First-principles data

Task: estimate the r2SCAN with a full core hole result for an O atom (neighbours Ga at 1.83 Å (which has 4 O), In at 2.09 Å (5 O), In at 2.15 Å (5 O); 3.02 Å from the defect) at an O vacancy (charge 0; the missing O was bonded to 3 In and 1 Ga; nearest metals Ga at 1.5 Å, In at 1.8 Å, In at 2.4 Å, In at 3.3 Å and Ga at 3.3 Å) in amorphous oxide of In and Ga in the atomic ratio 3:1 (remark: such values missed their lab check; a learned potential made the glass).
Answer: O K-edge onset energy relative to that of the same atom in the defect-free cell -0.72 eV and defect-induced shift of the same atom's O K-edge absorption centroid 0.03 eV

Q: What does r2SCAN ΔSCF give for Al-site C (C_Al) in 2H-AlN (charge -1, atom: Al with 4 N at 1.88 to 1.96 Å and 1 C at 2.21 Å, 2.2 Å from the defect) (remark: such values missed their lab check, which had only other elements)?
A: The ΔBE(Al 2p) vs. defect-free bulk is -0.66 eV, the initial-state component of the aluminum 2p XPS chemical shift, referenced to the defect-free host is -0.54 eV and the final-state contribution to the Al 2p core-level shift relative to the perfect crystal is -0.12 eV.

Task: estimate the PBE0-D3(BJ)/SMD//B3LYP-D4 result for the aqueous cleavage of the Si-Ge bond of Si(OSiH3)3-GeH3 (a cluster model of SiGe under its native oxide) by HF (explicit solvation by 3 further H2O, 1 mol dm⁻³ etchant, by an associative mechanism) (remark: this method missed its lab check; the change with temperature is unreliable; ωB97M-V's barriers for Ge and SiGe are far above those from measured etch rates).
Answer: log10 of the pseudo-first-order Eyring rate constant per bond in s⁻¹ at 80 °C and 1 mol/L etchant -1.0

Task: estimate the B3LYP-D4/C-PCM result for the second transition state in the aqueous cleavage of the Si-N bond of SiF2-NH in the ring SiF2NH(SiH2NH)2 (a cluster model of silicon nitride) by acid hydrolysis with H3O⁺ (3 further explicit waters, etchant at 1 mol/L, associative path; at this point: H transfer).
Answer: d(Si–N) for the bond to the leaving group 1.746 Å and unsigned wavenumber of the imaginary mode 439 cm^-1

Q: What does RPBE-D3//r2SCAN+rVV10 give for SnCl4 adsorbed on bare α-Al2O3(0001) (coverage 0.73 per nm², intact) (remark: not checked against measurements; partly dissociated, with a bond stretched by over 18%; at best metastable, as a reacted form is lower in r2SCAN+rVV10)?
A: The adsorption energy (negative if bound) is -2.21 eV.

Task: estimate the r2SCAN+rVV10 result for Al_Hf–V_O pair at the 180° (100) DW in polar o-phase Hf0.5Zr0.5O2 (Pca2_1) (tetragonal pattern of opposite sign on the two sides, aligned polar layers, cation types alternating layer by layer along c, two-site defect carrying charge +1 at (0, 0, 0) and (0.25, -0.25, 0.25) in the high-symmetry nonpolar cell, 3-coordinate O position, 1 defect per 51 Å² of DW) (remark: not checked against measurements; the defect changes its form as the wall passes; a layer can be half reversed, so the wall's places are only nominal; the wall doesn't stay at some places; the wall slides freely from some places; uncorrected for its images' field, which can attract the wall).
Answer: defect–domain-wall binding energy (positive = attractive) 1.029 eV

Q: What does transition-state theory with Eckart tunneling on ωB97M-V//ωB97X-D3(BJ) give for the gas-phase silylation RhCl(CO)2 + SiH4 → Rh(SiH3)(CO)2 + HCl (remark: not checked against measurements)?
A: The base-10 logarithm of the high-pressure-limit probability of reaction per collision at 100 °C is -5.7, the base-10 logarithm of the high-pressure-limit probability of reaction per collision at 200 °C is -5.3, the base-10 logarithm of the high-pressure-limit probability of reaction per collision at 300 °C is -5.0 and the base-10 logarithm of the high-pressure-limit probability of reaction per collision at 400 °C is -4.8.

Task: estimate the HSE06 (relaxed in HSE06) result for the O-site N dopant in amorphous InGaZnO (In/Ga/Zn = 10/1/1) (original O-site coordination: Ga, Zn and In at 1.83, 1.94 and 2.13 Å, respectively) (remark: a learned potential made the glass; not checked against measurements, and a related check on crystals missed; one site in one model; may include the glass's own relaxation; the glass itself moved as HSE06 relaxed it).
Answer: trap level Et − Ev (+/-) 1.84 eV

Q: What does ωB97X-D3(BJ) give for gaseous SI⁺ (triplet, cation of: sulfur monoiodide)?
A: The zero point energy (ZPE) is 0.032 eV and the harmonic vibrational frequency is 517 cm^-1.

Q: What does HSE06 on r2SCAN geometries give for an O atom (bonded to 2 In, 1 Ga and 1 Zn at 1.89 to 2.23 Å) in underdense amorphous InGaZnO4 of density 4.75 g/cm³ (defect-free, melt-quenched sample 8) (remark: such values missed their lab check; a learned potential made the glass)?
A: The ¹⁷O C_Q is -1.70 MHz.

Q: What does r2SCAN+rVV10 give for NiCp2 adsorbed on bare TiN(100) (intact molecule, surface coverage 0.86 nm^-2) (remark: at best metastable, as a reacted form is lower in r2SCAN+rVV10)?
A: The surface deformation energy is 0.07 eV, the adsorbate deformation energy is 0.01 eV, the interaction energy between the deformed adsorbate and the deformed surface is -0.99 eV and the adsorption energy contribution from nonlocal vdW correlation is -0.50 eV.

Q: What does HISS give for interstitial H near the interface of HfO2/SiO2 on Si(110) (1.7 Å into the amorphous SiO2 from interface 4, the lower (110) face of Si against SiO2, bonded to 1 O at charge +1, bonded to 2 Hf at charge -1) (remark: one site in one model; shallow levels aren't counted; its depth differs with its charge)?
A: The equilibrium charge state at EF = E_VBM of Si is 1 e and the stable charge q with the Fermi energy at the bottom of the Si conduction band is -1 e.